1. monoclinic zirconium oxide in P2₁/c, tungsten dopant on a zirconium site, charge 0, spin 1, about C1 symmetry, nucleus: Zr with 7 O at 2.05 to 2.28 Å, 3.44 Å from the atom with the most spin: r2SCAN on HSE06 geometries (remark: hardly checked against measurements for such a metal; the isotropic part lacks core polarization; in a test radical the isotropic part was over 25% off the all-electron value) Zr-91 spin-dipolar hyperfine constant A_dip (A∥ = A_iso + 2A_dip) -0.34 MHz
2. ordered Hf₀.₅Zr₀.₅O₂ in Pc, strontium dopant on a hafnium site, polar orthorhombic phase, Hf and Zr in alternate (001) planes, charge -1, spin 1/2, about C1 symmetry, nucleus: Zr with 7 O at 2.01 to 2.35 Å, 2.1 Å from the atom with the most spin: DD-PBE0 on HSE06 geometries (remark: this charge is never the stable one; the isotropic part lacks core polarization) Zr-91 spin-dipolar hyperfine constant A_dip (A∥ = A_iso + 2A_dip) 0.84 MHz